- GaIrMgTi (F$\bar{4}$3m): r2SCAN+SOC (remark: The undoped crystal's own electrons and holes change the coefficient by 10 μV/K or more up to 10¹⁸ per cm³ at 900 K, and the second set's often at heavier doping and lower temperature too. Those values hang on the gap, and on giving electrons and holes the same relaxation time. HSE06 gives these bands a gap of 1.49 eV) electrical conductivity per relaxation time σ/τ of the undoped material at 600 K 0.00037 ×10¹⁸ per Ω m s, electrical conductivity per relaxation time σ/τ of the undoped material at 900 K 0.030 ×10¹⁸ per Ω m s
- Ca$_{2}$F$_{6}$Sr (I4/mmm): r2SCAN meta-GGA minimum Ca–F interatomic distance 2.38 Å, minimum Sr–F interatomic distance 2.47 Å
- B$_{6}$Mg$_{4}$O$_{12}$S (I$\bar{4}$3m), conduction electrons: r2SCAN+SOC thermopower at 900 K for a doping level of 1e+18 cm⁻³ -550 uV/K, thermopower at 900 K for a doping level of 1e+19 cm⁻³ -353 uV/K, thermopower at 900 K for a doping level of 1e+20 cm⁻³ -169 uV/K
- Bi$_{2}$O$_{5}$Ti (C2/c): HSE06 hybrid DFT high-frequency dielectric constant 4.73, refractive index 2.18, optical birefringence 0.024, reflectance R (hν < E$_{g}$) 0.137, high-frequency polarizability α$_{∞}$ 17.1 Å³ per formula unit
- P$_{2}$Se$_{6}$Sr$_{2}$ (P2$_{1}$/c): r2SCAN+rVV10 E$_{f}$ -1.1 eV atom⁻¹
- ordered Mg$_{0.8}$Cd$_{0.2}$Te (P3m1), conduction electrons: r2SCAN+SOC thermopower at 300 K for a doping level of 1e+18 cm⁻³ -302 uV/K, thermopower at 300 K for a doping level of 1e+19 cm⁻³ -111 uV/K, thermopower at 300 K for a doping level of 1e+20 cm⁻³ -21 uV/K
- CoF2 (P42/mnm): r2SCAN+U and HSE06 highest infrared-active longitudinal optical mode frequency 533 cm^-1
- antimony pentafluoride (C2/c): r2SCAN+rVV10 mean atomic volume 13 Å³ per atom
- EuPS$_{3}$ (P2$_{1}$/c), T = 300 K: r2SCAN meta-GGA median mean free path of heat-carrying phonons 55 nm, κ-weighted median phonon speed 2.1 km/s, κ-weighted median phonon relaxation time 23 ps
- IrK$_{4}$O$_{4}$ (C2/m), T = 300 K: r2SCAN meta-GGA a-axis lattice thermal conductivity of a single 100 nm grain 1.1 W/(m K), phonon thermal conductivity in the b direction inside one 100 nm grain 1.6 W/(m K), κ$_{L}$ along c in a single 100 nm grain 1.3 W/(m K)
- hexagonal Rb3Bi (P63/mmc): r2SCAN+SOC (remark: The undoped crystal's own electrons and holes change the coefficient by 10 μV/K or more up to 10²⁰ per cm³ at 300 K, up to 10²¹ at 600 K and up to 10²¹ at 900 K, and the second set's often at heavier doping and lower temperature too. Those values, of which some even have their sign reversed, hang on the overlap, and on giving electrons and holes the same relaxation time. r2SCAN can close a real gap. HSE06 gives these bands no gap) thermoelectric power of the undoped crystal at 300 K -52 uV/K, thermoelectric power of the undoped crystal at 600 K -70 uV/K, thermoelectric power of the undoped crystal at 900 K -80 uV/K
- UN2 (Fm-3m): r2SCAN meta-GGA energy above the convex hull 0.0 meV per atom, E$_{coh}$ 6.57 eV atom⁻¹, density ρ 12.12 g/cm^3, ΔE$_{f}$ with SOC -1.621 eV atom⁻¹; vs expt.: density 11.73 g/cm³ (cubic, theoretical (full) density)